TiCd in P4/nmm, (100) surface, 10.0 Å film
functional: PBE
density of states within about 0.2 eV of the Fermi level: 1.020 states/eV per atom

rutile WO2 in P42/mnm, (001) surface, 6.7 Å film
functional: PBEsol
remark: doubtful
density of states within about 0.2 eV of the Fermi level: 0.151 states/eV per atom

InAgTi<sub>2</sub> (110) surface in P4mm, #99, 9.3 Å thick film
functional: LDA
density of states within about 0.2 eV of the Fermi level: 1.222 states/eV per atom

MoW<sub>2</sub> in Fmmm, #69
functional: PW91
density of states within about 0.2 eV of the Fermi level: 0.533 states/eV per atom
mean Fermi velocity: 7.197 10⁵ m/s